When silicon-doped HfO$_2$ in the polar Pca2_1 phase, Si on 9.38% of cation sites (stress-free, one quasi-random Hf29Si3O64 cell) is calculated with LDA, the average clamped static dielectric constant is 27.3, the κ along the long axis a (static, fixed strain) is 19.2, the low-frequency dielectric constant along [010], clamped cell is 30.9 and the ε$_{cc}$(0) at fixed strain, c being the polar axis is 31.9. We ran PBEsol on o-Hf$_{0.5}$Zr$_{0.5}$O$_2$ (Pca2₁, polar) with 1.56% of O sites vacant and uncompensated ((111) film at -2% biaxial strain, one quasi-random Hf16Zr16O63 cell) (remark: not checked against measurements) and found that its average clamped static dielectric constant is 23.1, its static dielectric constant normal to the film at fixed strain is 24.6, its ε$_∞$ (mean) is 5.57, its κ along the long axis a (static, fixed strain) is 20.3, its low-frequency dielectric constant along [010], clamped cell is 24.9 and its ε$_{cc}$(0) at fixed strain, c being the polar axis is 24.0. When monoclinic (P21/c) ZrO2 with Sc on 6.25% of the cation sites and compensating vacancies on 1.56% of the O sites (clamped to the polar phase's (001) plane at +3% biaxial strain, in its own lowest orientation, one quasi-random Zr30Sc2O63 cell) is calculated with LDA (remark: not checked against measurements), the average clamped static dielectric constant is 19.4, the static out-of-plane κ at fixed strain, long and twofold axes in the film plane is 21.2, the ε$_∞$ (mean) is 5.22, the lowest principal clamped static permittivity ε^S is 16.8, the intermediate principal component of the static permittivity tensor (clamped) is 20.2 and the highest principal static relative permittivity at constant strain is 21.2. We ran PBEsol on tetragonal (P42/nmc) Hf0.5Zr0.5O2 with Y on 6.25% of the cation sites and compensating vacancies on 1.56% of the O sites (clamped to the polar phase's (001) plane at +3% biaxial strain, in its own lowest orientation, one quasi-random Hf15Zr15Y2O63 cell) (remark: the same calculation in r2SCAN+rVV10 missed its lab check; the tetragonal cell is distorted, and is tetragonal only on average) and found that its average clamped static dielectric constant is 34.0, its static ε$_{zz}$ at fixed strain, z along the film normal and the fourfold axis normal to z is 31.8, its lowest principal clamped static permittivity ε^S is 19.4, its intermediate principal component of the static permittivity tensor (clamped) is 29.3 and its highest principal static relative permittivity at constant strain is 53.3.